Simulation summary

Calculations on Ge11Sn (space group C222) with PET-OMat-S (machine-learned potential) yield a formation energy per atom of 0.0 eV atom⁻¹. With BEEF-vdW, we obtain for Au2HgSc3 (space group P4/mmm) a formation energy per atom of -0.6 eV atom⁻¹. With MS-B86bl, we obtain for GaPdTa6 (space group Pm-3) a formation energy per atom of -0.1 eV atom⁻¹. With rev-vdW-DF2, we obtain for B3GaN3P (space group Imm2) a formation energy per atom of -0.3 eV atom⁻¹. With LDA, we obtain for Bi2O6PtSn (space group R3) a formation energy per atom of -1.3 eV atom⁻¹. Calculations on BiTe2 (space group C2/m) with r²SCAN+rVV10 (remark: doubtful: it includes the strain energy of another functional's geometry) yield a formation energy per atom of -0.2 eV atom⁻¹. Calculations on C2Cu2N2OSe (space group P3m1) with PBEsol yield a formation energy per atom of 0.1 eV atom⁻¹. Calculations on BaHf2O6Sn (space group Fm-3m) with SevenNet-l3i5 (machine-learned potential) yield a formation energy per atom of -2.9 eV atom⁻¹. Calculations on CoNiRuSi6 (space group P3m1) with MACE-MPA-0 (machine-learned potential) yield a formation energy per atom of -0.4 eV atom⁻¹. Calculations on C5Hf3W2 (space group R-3m) with r²SCAN-L (remark: doubtful: it includes the strain energy of another functional's geometry) yield a formation energy per atom of -0.6 eV atom⁻¹. Calculations on Hf2InMn (space group P4/mmm) with AM05 yield a formation energy per atom of -0.2 eV atom⁻¹. With r2SCAN, we obtain for PdSeTe (space group Pmn21) a formation energy per atom of -0.3 eV atom⁻¹. With r²SCAN+D3(BJ), we obtain for C3H6Se (space group P21/c) a formation energy per atom of -0.1 eV atom⁻¹. Calculations on Cr3W6Ta2 (space group C2/m) with PET-OMat-S (machine-learned potential) yield a formation energy per atom of 0.1 eV atom⁻¹. Calculations on MoCoNi2 (space group P4/mmm) with RPA@PBEsol (remark: doubtful: it includes the strain energy of another functional's geometry) yield a formation energy per atom of 0.1 eV atom⁻¹. Calculations on LiSr4TaNb2O12 (space group I4/mmm) with PBEsol yield a formation energy per atom of -2.9 eV atom⁻¹. With r2SCAN, we obtain for Al8Ir3Pt2Rh3 (space group C2/m) a formation energy per atom of -1.1 eV atom⁻¹. With r2SCAN, we obtain for Sr4Pd2Au (space group R-3m) (R-3m order with 50% unlike pairs) a formation energy per atom of -0.6 eV atom⁻¹. Calculations on Co2Lu4NiZn (space group R-3m) with mBEEF (remark: doubtful: it includes the strain energy of another functional's geometry) yield a formation energy per atom of -0.3 eV atom⁻¹. With HSE06, we obtain for BiZr5 (space group Cmmm) (remark: doubtful: it includes the strain energy of another functional's geometry) a formation energy per atom of -0.2 eV atom⁻¹. Calculations on CuGaMgPt (space group F-43m) with HSE06 yield a formation energy per atom of -0.6 eV atom⁻¹. With PET-OMAD-S (machine-learned potential), we obtain for BiScZr (space group I4/mmm) a formation energy per atom of -0.6 eV atom⁻¹. With PBEsol, we obtain for AuGaTe2 (space group I-42d) a formation energy per atom of -0.2 eV atom⁻¹. With LDA, we obtain for HfSe6Ti2 (space group C2/m) (remark: doubtful: it includes the strain energy of another functional's geometry) a formation energy per atom of -1.2 eV atom⁻¹.